DFT results

We ran hybrid DFT (HSE06) on an O vacancy with added N near the interface of amorphous HfO2 on amorphous In2O3 (2.0 Å into the amorphous HfO2 from interface 1) (remark: one site in one model; a metastable level; this method missed its lab check) and found that its (0/-1) charge transition level above the VBM of amorphous In₂O₃ is 1.79 eV.